PBEsol predicts that CoNiGeSi in P21 (-1% biaxial strain in the (100) plane) has an atomic volume of 11 Å³/atom.

GW (G0W0@PBEsol) predicts that BAs in F-43m (on the lattice of BP) has a calculated VBM–CBM gap of 1.6 eV. As measured, unstrained BAs (zincblende, F-43m) has a band gap of 1.82 eV.

GW (G0W0@PBE) gives AlPO<sub>4</sub> (aluminium orthophosphate) in I-4 (under biaxial strain of -1% in the (001) plane) a calculated E<sub>g</sub>^dir of 9.108 eV.

PET-MAD-S 1.6 (machine-learned potential) gives BaMgF<sub>2</sub>Cl<sub>2</sub> in R-3m an atomic volume of 22 Å³/atom.